Crystal, Symmetry, Case, Functional, Remark, Isotropic hyperfine parameter a(¹¹¹Cd) [MHz], Axial hyperfine parameter b of ¹¹¹Cd (defined by A∥ = a + 2b) [MHz]
diamond cubic Si, Fd-3m, "Cd on Si's site, charge 0, spin 1, about C3v symmetry, nucleus: Cd with 4 Si at 2.47 to 2.58 Å, part of the defect, 2.57 Å from the atom with the most spin", PBEsol on HSE06 geometries, the ground state is unsure; the isotropic part lacks core polarization, 49.7, 27